At the r2SCAN+rVV10 level, monoclinic CaAtCl [C2/m] shows a depth of the monolayer conduction band minimum below the vacuum level of 2.35 eV, a monolayer thickness t (top to bottom atomic plane) of 3.90 Å, a layer-to-layer distance in the crystal of 6.63 Å and a d_min (interlayer, atom to atom) of 4.02 Å.

According to HSE, a copper vacancy defect (VCu) in monoclinic CuNbO3 [C2/m] (at (x, y, z) = (0, 0.15, 0), Wyckoff 4g) (remark: further charges may be stable) has an acceptor level (0/−1) above E_v of 0.46 eV and an acceptor level (0/−1) below E_c of 1.75 eV.

According to r²SCAN, monoclinic Ca3Cu4Al2(001) [C2/m] (terminated by Ca over Cu) has a mean tensile surface stress (τ_11 + τ_22)/2 of 1.0 N/m.

According to r²SCAN, the (110) surface of CuHg2BSe4 [I-4] (ending in Se over HgB) has a work function Φ of 4.5 eV.